DFT results

crystal	system	theory	remark	on-site force constant of La (softest direction) [eV/Å²]	on-site force constant of La (intermediate direction) [eV/Å²]	on-site force constant of La (stiffest direction) [eV/Å²]
cubic BP	La$_\text{B}$, q = +1, S = 1/2, La displaced from the lattice site	HSE	rough, as its electronic state depends on the k-points	7.9	18.1	24.0